Sn2SeS (R3m) by r2SCAN+rVV10 => ΔHf -0.43 eV/atom
Zr3In(210) surface (Pm-3n, #223) by r2SCAN meta-GGA => E_vac − EF 3.80 eV
CoZnGe (P4/nmm, #129) by r2SCAN meta-GGA => volumetric mass density 7.96 g/cm3, energy relative to the most stable decomposition products 37 meV per atom, atomization energy per atom 3.40 eV/atom, N(EF) 0.43 per eV per atom
Ba3Mg2Cu2P4 (P-3m1) by HSE06 hybrid DFT => calculated minimum direct band gap 1.41 eV, calculated Eg (with SOC) 0.82 eV, volumetric mass density 4.45 g/cm3, energy relative to the most stable decomposition products 3 meV per atom
Li3Zn4NbS8 (P-4, #81) by r2SCAN meta-GGA => shear modulus μ 20 GPa, Young modulus 53 GPa
La3ThW6O24 (P1), no spin by HSE06 hybrid DFT => ΔHf -2.68 eV/atom
CdGe(SO4)2 (C2/m, #12) by r2SCAN meta-GGA => volumetric mass density 3.90 g/cm3, energy relative to the most stable decomposition products 116 meV per atom, atomization energy per atom 4.18 eV/atom
SmNiSn (Pnma, #62) by r2SCAN meta-GGA => volumetric mass density 8.61 g/cm3, energy relative to the most stable decomposition products -38 meV per atom, N(EF) 0.68 per eV per atom
CsBa7Ir12O36(O2) (R3, #146) by r2SCAN meta-GGA => incompressibility 103 GPa
Tl3PO4 (P63, #173) by r2SCAN+rVV10 => net magnetic moment μ 0.00 Bohr magnetons per atom
Au7Cd (I4/mmm, #139) by r2SCAN meta-GGA => net magnetic moment μ 0.00 Bohr magnetons per atom
Sr2ZrSnSi2O10 (Pna21, #33) by HSE06 hybrid DFT => calculated minimum direct band gap 5.58 eV, volumetric mass density 4.22 g/cm3, energy relative to the most stable decomposition products 53 meV per atom